ordered ZnS₀.₇₅Se₀.₂₅ (P3m1), under biaxial strain of -2% in the (0001) plane by GLLB-SC -> calculated band gap 2.52 eV
BaYMn2O5 (P4/mmm), +2.4% uniaxial strain along [001] by r²SCAN (remark: not the ground state) -> calculated band gap 0.00 eV
L12 PtAu3 (Pm-3m), +1% uniaxial strain along [111], other dimensions held by RPBE -> calculated band gap 0.00 eV
Ga4P2AsSb (R3m), on the lattice of In4P2AsSb by HSE06 -> calculated band gap 0.00 eV